Au1 Ni1 P2 Sr2 in P-6m2 by r²SCAN => Drude plasma frequency 3.51 eV, rms electron group velocity at EF 6.16 ×10⁵ m/s, figure of merit ρ0λ 27.1 ×10⁻¹⁶ Ω m², minimum unscreened plasma frequency 0.25 eV, maximum plasma frequency 4.29 eV, resistivity × MFP along the best axis 18.3 ×10⁻¹⁶ Ω m²